compound  symmetry  system  theory  result
monoclinic cobalt pyroarsenate  C2/m  under 15 GPa pressure  PBEsol+DMFT  largest lasting moment of a d shell in the paramagnet 2.869 μB; largest instantaneous moment of a d shell 2.894 μB
A15 IrTi3  -  -  PBEsol+DMFT  largest lasting moment of a d shell in the paramagnet 0.202 μB; largest instantaneous moment of a d shell 1.634 μB; mass enhancement of the quasiparticles 1.197
trigonal W4Ti2CN5  P3m1  -  PBEsol+DMFT  largest lasting moment of a d shell in the paramagnet 0.155 μB; largest instantaneous moment of a d shell 1.474 μB; mass enhancement of the quasiparticles 1.092
WC-type molybdenum mononitride  P-6m2  -  PBEsol+DMFT  largest lasting moment of a d shell in the paramagnet 0.056 μB; largest instantaneous moment of a d shell 1.699 μB; mass enhancement of the quasiparticles 1.111
orthorhombic GaIn2Co3Sc6  Cmmm  -  PBEsol+DMFT  largest lasting moment of a d shell in the paramagnet 0.456 μB; largest instantaneous moment of a d shell 1.476 μB; mass enhancement of the quasiparticles 1.603
cubic GaRu2Cr  Fm-3m  in the CrMn2Ga lattice  PBEsol+DMFT  largest lasting moment of a d shell in the paramagnet 1.804 μB; largest instantaneous moment of a d shell 2.583 μB; mass enhancement of the quasiparticles 2.505
Hf6NiPt  Pm-3  -  PBEsol+DMFT  largest lasting moment of a d shell in the paramagnet 0.061 μB; largest instantaneous moment of a d shell 1.083 μB; mass enhancement of the quasiparticles 1.026
Al2Ni3As  R-3m  -  PBEsol+DMFT  largest lasting moment of a d shell in the paramagnet 0.020 μB; largest instantaneous moment of a d shell 0.965 μB; mass enhancement of the quasiparticles 1.190
NbRh  P4/mmm  -  PBEsol+DMFT  largest lasting moment of a d shell in the paramagnet 0.097 μB; largest instantaneous moment of a d shell 1.729 μB; mass enhancement of the quasiparticles 1.123
tetragonal NiMg  P4/mmm  -  PBEsol+DMFT  largest lasting moment of a d shell in the paramagnet 0.055 μB; largest instantaneous moment of a d shell 0.859 μB; mass enhancement of the quasiparticles 1.245
hexagonal titanium monosulfide  P6_3/mmc  -  PBEsol+DMFT  largest lasting moment of a d shell in the paramagnet 0.203 μB; largest instantaneous moment of a d shell 1.621 μB; mass enhancement of the quasiparticles 1.284
tetragonal NiIrGe4  P4/mmm  -  PBEsol+DMFT  largest lasting moment of a d shell in the paramagnet 0.042 μB; largest instantaneous moment of a d shell 0.985 μB; mass enhancement of the quasiparticles 1.053